First-principles data

PET-OMat-S (machine-learned potential) run on Ag2HgSnS2Se2 [Amm2, #38] finished: aggregate shear-wave velocity VS = 1.588 km/s, Debye characteristic temperature from elastic data = 177.0 K
MACE-MPA-0 (machine-learned potential) run on Ta3NbRu2 [P-1] finished: aggregate shear-wave velocity VS = 2.287 km/s, Debye characteristic temperature from elastic data = 301.0 K
PET-OMAD-S (machine-learned potential) run on ScZr2NbC4 [P-1] finished: aggregate shear-wave velocity VS = 4.892 km/s, Debye characteristic temperature from elastic data = 701.5 K
DFT-PBEsol run on ScPb2NbO6 [Amm2, #38] finished: aggregate shear-wave velocity VS = 2.503 km/s, Debye characteristic temperature from elastic data = 347.9 K
SevenNet-l3i5 (machine-learned potential) run on Pt2Ni9Ge [I4/mmm], I4/mmm order with 67% unlike pairs finished: aggregate shear-wave velocity VS = 2.452 km/s, Debye characteristic temperature from elastic data = 360.0 K
rev-vdW-DF2 run on BiSF [P6_3mc, #186] finished: aggregate shear-wave velocity VS = 1.593 km/s, Debye characteristic temperature from elastic data = 191.2 K
DFT-PBEsol run on CsSnH [P2_1/m, #11] finished: aggregate shear-wave velocity VS = 1.160 km/s, Debye characteristic temperature from elastic data = 121.0 K
SevenNet-l3i5 (machine-learned potential) run on Lu2SSe2 [C2/m, #12], C2/m ordering finished: aggregate shear-wave velocity VS = 2.001 km/s, Debye characteristic temperature from elastic data = 221.2 K
PET-OMat-S (machine-learned potential) run on Ag2HgGeSeTe3 [Aem2], Cm order with 42% unlike pairs finished: aggregate shear-wave velocity VS = 1.444 km/s, Debye characteristic temperature from elastic data = 152.5 K
DFT (r2SCAN) run on HgMgSeTe [Pmn2_1, #31] finished: aggregate shear-wave velocity VS = 1.613 km/s, Debye characteristic temperature from elastic data = 172.2 K
DFT-PBEsol run on LaNi2O4 [I41/a] finished: aggregate shear-wave velocity VS = 2.721 km/s, Debye characteristic temperature from elastic data = 405.9 K
EAM (force field) run on FeCo3Pd [P-1, #2], ordered P-1 structure with 62% unlike-atom pairs finished: aggregate shear-wave velocity VS = 2.224 km/s, Debye characteristic temperature from elastic data = 325.3 K
PET-OMAD-S (machine-learned potential) run on Ba3Cu6SiGe2 [C2/c, #15] finished: aggregate shear-wave velocity VS = 2.049 km/s, Debye characteristic temperature from elastic data = 245.9 K
PET-OMat-S (machine-learned potential) run on Au2InSn [Cm, #8] finished: aggregate shear-wave velocity VS = 0.760 km/s, Debye characteristic temperature from elastic data = 89.49 K
DFT-PBEsol run on Au5PbGe [P4/mmm] (remark: doubtful) finished: aggregate shear-wave velocity VS = 0.715 km/s
PET-MAD-S 1.6 (machine-learned potential) run on Mg4Pd2GaAl [P-6, #174] finished: aggregate shear-wave velocity VS = 2.963 km/s, Debye characteristic temperature from elastic data = 375.9 K
DFT-PBEsol run on CsAuHgSe2 [Cmme] finished: aggregate shear-wave velocity VS = 0.928 km/s, Debye characteristic temperature from elastic data = 99.21 K
MACE-MPA-0 (machine-learned potential) run on MnFe9CoPt [I4/mmm, #139], ordered I4/mmm structure with 100% unlike-atom pairs finished: aggregate shear-wave velocity VS = 2.799 km/s, Debye characteristic temperature from elastic data = 405.8 K
DFT-PBEsol run on Be2Cd2Se3Te [C2, #5] finished: aggregate shear-wave velocity VS = 2.234 km/s, Debye characteristic temperature from elastic data = 261.1 K
DFT (r2SCAN) run on Ti2FeCo9 [P4/mmm, #123] (remark: doubtful) finished: aggregate shear-wave velocity VS = 2.983 km/s, Debye characteristic temperature from elastic data = 442.2 K
DFT-PBEsol run on AgAlS2 [R3m, #160] finished: aggregate shear-wave velocity VS = 2.083 km/s, Debye characteristic temperature from elastic data = 267.7 K
PET-OMAD-S (machine-learned potential) run on Li2Ba2AsBi [Amm2, #38] finished: aggregate shear-wave velocity VS = 2.067 km/s, Debye characteristic temperature from elastic data = 220.4 K
DFT (r2SCAN) run on rutile NbO2 [P4_2/mnm, #136] finished: aggregate shear-wave velocity VS = 4.199 km/s, Debye characteristic temperature from elastic data = 615.8 K; vs experiment: NbO2 (tetragonal, I41/a): transverse speed of sound = 4.041 km/s (296 K, Hill average from single-crystal constants, ultrasonic pulse), Debye temperature = 597.1 K (298 K, from elastic constants, Hill average from single-crystal constants, ultrasonic pulse)
PET-OMat-S (machine-learned potential) run on K3Ag2AuAs2 [P1] finished: aggregate shear-wave velocity VS = 1.336 km/s, Debye characteristic temperature from elastic data = 145.1 K
hybrid DFT (HSE06) run on Cs3KAg2Sb2 [Pm, #6] finished: aggregate shear-wave velocity VS = 1.158 km/s, Debye characteristic temperature from elastic data = 111.8 K
HISS run on Ba5Mg [Cmmm, #65] finished: aggregate shear-wave velocity VS = 1.293 km/s, Debye characteristic temperature from elastic data = 110.3 K
DFT-PBEsol run on Lu2Mn2O3Se2 [I4/mmm, #139] (remark: not the ground state) finished: aggregate shear-wave velocity VS = 2.146 km/s, Debye characteristic temperature from elastic data = 290.5 K
DFT (r2SCAN) run on SiSn [I-4, #82] finished: aggregate shear-wave velocity VS = 3.059 km/s, Debye characteristic temperature from elastic data = 336.9 K
DFT (r2SCAN) run on BaMn2Si2 [I4/mmm] (remark: doubtful: it relaxed to a cell whose proportions differ from the given one's by over 8%) finished: aggregate shear-wave velocity VS = 3.346 km/s, Debye characteristic temperature from elastic data = 398.7 K
SG4 run on MgCdHgTe3 [C222_1, #20] finished: aggregate shear-wave velocity VS = 1.462 km/s, Debye characteristic temperature from elastic data = 151.2 K
hybrid DFT (HSE06) run on AlPS2Se2 [P1] finished: aggregate shear-wave velocity VS = 2.240 km/s, Debye characteristic temperature from elastic data = 251.7 K
DFT-PBEsol run on HfZrIr2Co2In2 [P-4m2] finished: aggregate shear-wave velocity VS = 2.343 km/s, Debye characteristic temperature from elastic data = 310.8 K